{"compound": "monoclinic TlLaHf2S6", "space_group": "P2_1/m, no. 11", "method": "r2SCAN+rVV10", "density [g/cm³]": 6.43, "energy above competing phases [meV/atom]": 1, "cohesive energy [eV/atom]": 5.66}
{"compound": "Sc2Fe3As", "space_group": "P63/mmc", "method": "r2SCAN", "density [g/cm³]": 6.19, "energy above competing phases [meV/atom]": 146, "cohesive energy [eV/atom]": 4.62, "states at Fermi level [per eV per atom]": 0.67}
{"compound": "CuFeSiO4", "space_group": "Fdd2", "method": "r2SCAN+rVV10", "density [g/cm³]": 4.94, "energy above competing phases [meV/atom]": 156, "cohesive energy [eV/atom]": 5.49}
{"compound": "rhombohedral RbF", "space_group": "R3m, no. 160", "measured": "RbF (Fm-3m): cohesive energy = 710 kJ/mol (atomization energy of the solid, per formula unit); RbF (halite type, Fm-3m): density = 3.86 g/cm³", "method": "r2SCAN+rVV10", "density [g/cm³]": 4.00, "cohesive energy [eV/atom]": 3.75}
{"compound": "monoclinic CuCoGa4S8", "space_group": "C2, no. 5", "method": "r2SCAN", "density [g/cm³]": 3.84, "energy above competing phases [meV/atom]": 52, "cohesive energy [eV/atom]": 3.80, "states at Fermi level [per eV per atom]": 0.23}
{"compound": "tetragonal Cs2BeMn2Se4", "space_group": "P4_2/nnm, no. 134", "method": "r2SCAN+rVV10", "density [g/cm³]": 4.60, "energy above competing phases [meV/atom]": 32, "cohesive energy [eV/atom]": 3.75}
{"compound": "CrF2", "space_group": "P21/c", "measured": "density = 3.79 g/cm³ (monoclinic), cohesive energy = 4.75 eV per atom (heats of formation)", "method": "r2SCAN+rVV10", "density [g/cm³]": 3.90, "energy above competing phases [meV/atom]": 73, "cohesive energy [eV/atom]": 4.55}
{"compound": "BaMg4GeSi2", "space_group": "P4/mmm", "method": "r2SCAN", "density [g/cm³]": 3.29, "energy above competing phases [meV/atom]": -8, "cohesive energy [eV/atom]": 3.16, "states at Fermi level [per eV per atom]": 0.09}
{"compound": "Ba3Ag2O5", "space_group": "Immm", "method": "r2SCAN", "density [g/cm³]": 6.67, "energy above competing phases [meV/atom]": 7, "cohesive energy [eV/atom]": 4.47, "states at Fermi level [per eV per atom]": 0.18}
{"compound": "monoclinic VFe2Ir3", "space_group": "C2/m, no. 12", "method": "r2SCAN", "density [g/cm³]": 15.29, "energy above competing phases [meV/atom]": 73, "cohesive energy [eV/atom]": 6.21, "states at Fermi level [per eV per atom]": 0.68}
{"compound": "monoclinic ZrMoSb4", "space_group": "Cm, no. 8", "method": "r2SCAN", "density [g/cm³]": 7.97, "energy above competing phases [meV/atom]": 18, "cohesive energy [eV/atom]": 3.88, "states at Fermi level [per eV per atom]": 0.07}
{"compound": "triclinic AgHg2AuO4", "space_group": "P-1, no. 2", "method": "vdW-DF3-opt2", "density [g/cm³]": 10.45, "energy above competing phases [meV/atom]": 24}
{"compound": "rhombohedral Ba2FePtO6", "space_group": "R-3m, no. 166", "method": "r2SCAN", "density [g/cm³]": 7.58, "energy above competing phases [meV/atom]": 22, "cohesive energy [eV/atom]": 5.13}
{"compound": "orthorhombic AlSbO4", "space_group": "Cmmm, no. 65", "method": "r2SCAN", "density [g/cm³]": 5.77, "energy above competing phases [meV/atom]": 7, "cohesive energy [eV/atom]": 5.22}
{"compound": "monoclinic Th(SeO3)2", "space_group": "C2/c, no. 15", "method": "r2SCAN+rVV10", "density [g/cm³]": 5.77, "energy above competing phases [meV/atom]": 21, "cohesive energy [eV/atom]": 5.20}
{"compound": "tetragonal W4ReSi2B", "space_group": "I4/mcm, no. 140", "method": "r2SCAN", "density [g/cm³]": 15.37, "cohesive energy [eV/atom]": 7.01, "states at Fermi level [per eV per atom]": 0.45}
{"compound": "tetragonal LiFeS2", "space_group": "I-42d, no. 122", "method": "r2SCAN+rVV10", "density [g/cm³]": 2.71, "cohesive energy [eV/atom]": 4.11}
{"compound": "GdFeSi", "space_group": "P4/nmm", "method": "r2SCAN", "density [g/cm³]": 7.23, "energy above competing phases [meV/atom]": 44, "cohesive energy [eV/atom]": 4.97, "states at Fermi level [per eV per atom]": 0.49}
{"compound": "hexagonal ZrCo3B2", "space_group": "P6/mmm, no. 191", "method": "PBE", "density [g/cm³]": 7.75, "energy above competing phases [meV/atom]": 11, "cohesive energy [eV/atom]": 6.20, "states at Fermi level [per eV per atom]": 0.57}
{"compound": "tetragonal KInSn2", "space_group": "I-42d, no. 122", "method": "r2SCAN", "density [g/cm³]": 5.01, "energy above competing phases [meV/atom]": 19, "cohesive energy [eV/atom]": 2.70}
{"compound": "double perovskite Sr2InReO6", "method": "r2SCAN", "density [g/cm³]": 7.20, "energy above competing phases [meV/atom]": 33, "cohesive energy [eV/atom]": 5.45}
{"compound": "cubic Ba2MgIrO6", "space_group": "Fm-3m, no. 225", "method": "r2SCAN", "density [g/cm³]": 7.38, "energy above competing phases [meV/atom]": -65, "cohesive energy [eV/atom]": 5.31}
{"compound": "tetragonal CsMn2Be2As3", "space_group": "P4mm, no. 99", "method": "r2SCAN", "density [g/cm³]": 4.76, "energy above competing phases [meV/atom]": 40, "cohesive energy [eV/atom]": 3.35}
{"compound": "hexagonal SmMgPt", "space_group": "P-62m, no. 189", "method": "PBE", "density [g/cm³]": 9.17, "energy above competing phases [meV/atom]": -100, "states at Fermi level [per eV per atom]": 0.84}